Calculated properties

- single Co adatom on monolayer h-BN, unreacted with the surface: r2SCAN+rVV10 (remark: this method missed its lab check) binding energy relative to the free atom (positive = bound) 0.75 eV
- reaction BHF(g) → BF(g) + H(g): B2GP-PLYP-D3(BJ)//ωB97X-D3(BJ) (remark: not checked against measurements) bond dissociation energy at 0 K 2.12 eV
- disilicon dinitride oxide (Cmc21), substitutional Re on the Si site (ReSi): r²SCAN (remark: the spin is unsure) no. of unpaired e⁻ (charge +2) 1, no. of unpaired e⁻ (charge +1) 2, no. of unpaired e⁻ (charge 0) 1, no. of unpaired e⁻ (charge -2) 1, no. of unpaired e⁻ (charge -3) 0.0, no. of unpaired e⁻ (charge -4) 1
- free-standing rs-MgO(100) (bulk space group Fm-3m, thickness of 8 cation layers), 2×2 cell, with 1 × (O replaced by 2 Cl) on each face per 35 Å² cell: one-shot HSE06 on r2SCAN+rVV10 orbitals and geometries (remark: not checked against measurements; the k-mesh can miss a band edge) ionisation potential averaged over the two faces 8.62 eV, E_vac − E_CBM averaged over both faces 3.43 eV, computed E_gap (counting any surface states) 5.2 eV
- pristine W(110), reaction MoF6 → MoF5* + F* at a full inhibitor layer of acetic acid (bound by AcOH → C2H3O2* + ½ H2; 7.4 per nm²), 1.48 nm² cell: optB88-vdW//r2SCAN+rVV10 (remark: not checked against measurements; the inhibitors move aside, over an unknown barrier) ΔEr for forming the adsorbed products from the non-interacting reactants -0.31 eV
- a-Al2O3 with an OH site density of 7.2 sites/nm², Mo(CO)6 adsorbed on a full inhibitor layer of bis(dimethylamino)dimethylsilane (bound by SiMe2(NMe2)2 + H* → SiC4H12N* + C2H7N; 1.8 per nm²), less one molecule per cell,, 1.11 nm² cell: ωB97M-V//r2SCAN+rVV10 (remark: not checked against measurements; one patch of a glass that a learned potential made; the slab has a lower form) energy of molecular adsorption, with negative values meaning bound -0.84 eV
- reactant complex of the gas-phase ligand exchange Rh(C2H4)2(acac) + Al(CH3)3 → Rh(C2H4)2(CH3) + Al(acac)(CH3)2, singlet; acac: acetylacetonate: ωB97X-D3(BJ) Al–O distance (bond formed in the reaction) 1.98 angstrom, Mayer bond order of the Al–O bond formed in the reaction 0.39
- AgIn2Na3 (Fd-3m), r2SCAN structure: GGA-PBEsol Fermi velocity averaged over the Fermi surface 4.03 ×10⁵ m/s